r²SCAN+rVV10 predicts that a monolayer of SnTe isostructural with SnS (at +4% strain along the armchair axis with the other axis held, uniform polarization reversal at fixed lattice, s is the path length over all atoms) (remark: not checked against measurements) has an energy relative to the start at s = 0.08 Å of 7.7 meV per 4-atom cell, an energy relative to the start at s = 0.17 Å of 26.1 meV per 4-atom cell, an energy relative to the start at s = 0.25 Å of 44.2 meV per 4-atom cell, an energy relative to the start at s = 0.34 Å of 58.1 meV per 4-atom cell and an energy relative to the start at s = 0.44 Å of 61.9 meV per 4-atom cell.